First-principles data

At the r2SCAN meta-GGA level, LaCuC2 (Amm2) shows a mean density of states in a window of roughly ±0.2 eV centred on E_F of 0.254 states/eV per atom, a mean magnitude of the group velocity on the Fermi surface of 4.524 10⁵ m/s, an unscreened plasma energy averaged over polarisation directions of 3.319 eV and a ρ_0λ averaged over transport directions of 23.48 10⁻¹⁶ Ω m².
At the TM level, Ag4Al (C2/m) shows a mean density of states in a window of roughly ±0.2 eV centred on E_F of 0.288 states/eV per atom.